Calculated properties

## the reactant complex of the gas-phase protolysis GeCl2(OH)2 + H2O → GeCl(OH)3 + HCl, singlet
ωB97M-V//ωB97X-D3(BJ) results
remark: not checked against measurements
enthalpy at 298 K relative to the separated reactants: -32.2 kJ/mol

## intermediate local minimum on the potential energy surface of the gas-phase protolysis IrF5I + HI → IrF4I2 + HF, quartet, whose only reacting bonds are the old Ir-F and the new H-F
r²SCAN-D4//ωB97X-D3(BJ) results
remark: not checked against measurements; strong spin-orbit coupling is left out
enthalpy at 298 K relative to the separated reactants: -42.9 kJ/mol

## product complex (PC) for RuO(OH)2F2 + H2O → RuO(OH)3F + HF (protolysis, gas phase), singlet
r²SCAN-D4//ωB97X-D3(BJ) results
remark: not checked against measurements
enthalpy at 298 K relative to the separated reactants: -54.2 kJ/mol

## ligand-exchange intermediate for RuF5(g) + SiH2I2(g) → RuF4I(g) + SiH2FI(g), quartet, with both the old and the new bonds
PBE0-D3(BJ)//ωB97X-D3(BJ) results
remark: not checked against measurements
enthalpy at 298 K relative to the separated reactants: -67.6 kJ/mol